Simulation summary

r2SCAN meta-GGA predicts that Ca₆N₂P (C2/m) has a net magnetic moment of 0.11 μB per atom.

r2SCAN meta-GGA gives CuPd₂Sn (Fm-3m) a reflectance (450 nm) of 32 %, a reflectance (550 nm) of 52 %, a reflectance (633 nm) of 60 % and a reflectance (650 nm) of 61 %.

HSE06 hybrid DFT gives EuMg5Sb4 (P-3m1) a calculated least direct gap of 1.44 eV.

HSE06 hybrid DFT gives Bi₂Hf₃Ni₄Sb₂ (I-42m) a calculated band gap of 0.52 eV.

r²SCAN+rVV10 predicts that BrN₂Sr₄ (R-3m) has an interband ε2 (0.5 eV) of 0.00, an interband ε2 (0.75 eV) of 0.00, an interband ε2 (1 eV) of 0.00, an interband ε2 (1.25 eV) of 0.07, an interband ε2 (1.5 eV) of 0.49 and an interband ε2 (2 eV) of 1.3.

r2SCAN meta-GGA predicts that Al₂Na₂S₃Se (C2) has a r2SCAN gap without the coupling of 4.02 eV.

r2SCAN meta-GGA gives Ag₆In₃Zn (P2₁/m) a volume of 18.6 Å³ per atom.

r²SCAN+U gives 1:2 ordered perovskite Ba₃CoNb₂O₉ an electrons per atom (filled shells, O 2p) of 5.1 and a band centre from the valence band top (filled shells, O 2p) of -2.43 eV.

Measurements on BaO4Y2 (orthorhombic, Pnma) find a Young's modulus of 108 GPa. r2SCAN meta-GGA gives BaO₄Y₂ (Cmcm) a shear modulus of 58.9 GPa, a Young's modulus of 152 GPa, a Poisson ratio of 0.29, a density of 5.69 g/cm³, a hydrostatic bulk modulus of 123 GPa and a universal anisotropy index of 0.51.

r²SCAN shifted to the HSE06 gap predicts that BiGaNi₂Ti₂ (I-42d) has a refractive index at long wavelengths of 4.77, an electronic permittivity of 22.8, a refractive index at 589 nm of 4.51, a birefringence at long wavelengths of 0.015, a birefringence at 589 nm of 0.699 and an onset of direct absorption at 1 per μm of 1.05 eV.

r²SCAN shifted to the HSE06 gap gives Li3Ce2TiSe6 (C2/m) a refractive index at long wavelengths of 2.35, an electronic permittivity of 5.50, a refractive index at 589 nm of 2.47, a birefringence at long wavelengths of 0.143, a birefringence at 589 nm of 0.185 and an onset of direct absorption at 1 per μm of 2.34 eV.

r2SCAN meta-GGA predicts that Au₂GeSb (R-3m) has a states at Fermi level with spin-orbit coupling of 0.42 per eV per atom.

r²SCAN+rVV10 gives K2TlLaI6 (R3) a nearest neighbours (La–I) of 3.17 Å, a nearest neighbours (Tl–I) of 3.40 Å and a nearest neighbours (K–I) of 3.45 Å.

r2SCAN meta-GGA gives Hf5ZrN5 (C2/m) a shear modulus of 141 GPa, a Young's modulus of 356 GPa, a Poisson ratio of 0.26, a density of 12.5 g/cm³, a hydrostatic bulk modulus of 247 GPa and a universal anisotropy index of 0.05.

r2SCAN meta-GGA gives Ba₅Mg₁₈Si₁₃ (P-62m) a nearest neighbours (Si–Si) of 2.41 Å, a nearest neighbours (Mg–Si) of 2.67 Å and a nearest neighbours (Ba–Si) of 3.37 Å.

r2SCAN meta-GGA predicts that Fe6Zn2CN (C2/m) has a log moment slope with log volume of 0.87 and a hydrostatic bulk modulus of 163 GPa.